1. rhombohedral FeF3: r2SCAN with spin-orbit coupling in second variation r2SCAN m_orb at the site with the largest local moment 0.009 μ_B
2. MoMn3B4 in Pm: DFT-r2SCAN volume per atom 9 Å³ per atom
3. SrH2Cl4 in Fddd, No. 70: r2SCAN+rVV10 bulk elastic modulus 26 GPa
4. CuZn2InSe4 in I-42m, No. 121: DFT-r2SCAN crystallographic density D_x 5.49 g/cm3, energy relative to competing phases 5 meV/atom, E_coh per atom 3.12 eV/atom
5. CaNbO4 in P-1, No. 2: HSEsol magnetization M 0.0 μ_B/atom
6. Ho3ScO6 in R-3, No. 148: r2SCAN+rVV10 (remark: 4f moments left out) magnetization M 0.0 μ_B/atom
7. Dy3FeSi2 in Pnma, No. 62: DFT-r2SCAN volume per atom 22 Å³ per atom
8. LaBi2O4Br in P4/mmm, No. 123: derived from G0W0 from HSE06 E_g(G0W0) − E_g(HSE06) 0.61 eV